Simulation summary

(100)-oriented Si0.5Ge0.5 with a bare surface (tilted dimers, p(2×2) superstructure), Zn atom (bonded to 2 C, and to Ge of the surface) of intact adsorbed ZnEt2, coverage 0.82 per nm² | r2SCAN+rVV10 (remark: one random arrangement of the alloy; at best metastable, as a reacted form is lower) | r(Zn-C): 1.95 angstrom | Zn(adsorbate)-Ge(surface) bond distance: 2.79 angstrom | height h above the top non-H atom of the adsorbate-free slab: 1.5 angstrom